Computed values

Formula; Symmetry; System; Method; Result
r-boron nitride; R3m, #160; two-dimensional crystal, 1L; r²SCAN+rVV10; conduction-band effective mass 0.94 m0
Pd1 Pt3 Si2; C222, #21; neutral Pt vacancy (site 2 of 3), 24 atoms/cell; PBE; N(E) within ~0.4 eV of E_F 0.347 states/eV per atom